Simulation summary

vacancy on the Si site with added H near the HfO$_2$/Si(001) interface, 3.1 Å into the Si from interface 1, the upper (001) face of Si against HfO2 by TASK (remark: one site in one model; shallow levels aren't counted; the passivant doesn't stay bonded at the defect; includes a wider rearrangement of the stack; its rebonding leaves an atom further out short of a bond; its depth differs with its charge) => charge state of lowest formation energy with E$_F$ at the silicon valence band edge 3 e, equilibrium charge state at E$_F$ = E$_C$ in Si -1 e
B_Si near the Si$_3$N$_4$/Si(001) interface, 0.7 Å into the Si from interface 1 by r2SCAN meta-GGA (remark: one site in one model; shallow levels aren't counted; includes a wider rearrangement of the stack) => charge state of lowest formation energy with E$_F$ at the silicon valence band edge 1 e, equilibrium charge state at E$_F$ = E$_C$ in Si -1 e
O vacancy near the interface of ZrO$_2$/SiO$_2$ on Si(001), 2.7 Å into the amorphous SiO2 from interface 3, the second interface of SiO2 with ZrO2, at a site bonded to 1 Si + 1 Zr by r2SCAN meta-GGA (remark: one site in one model; shallow levels aren't counted; includes a wider rearrangement of the stack) => charge state of lowest formation energy with E$_F$ at the silicon valence band edge 2 e, equilibrium charge state at E$_F$ = E$_C$ in Si 0.00 e
near-interfacial F_i defect in the SiO$_2$-on-Si(001) structure (model #2), 1.3 Å into the Si from interface 1, bonded to 2 Si at charge +1, bonded to 1 Si at charge -1 by HISS (remark: one site in one model; shallow levels aren't counted; includes a wider rearrangement of the stack; its rebonding leaves an atom further out short of a bond; the defect moves or rebonds away from this site; its depth differs with its charge) => charge state of lowest formation energy with E$_F$ at the silicon valence band edge 1 e, equilibrium charge state at E$_F$ = E$_C$ in Si -1 e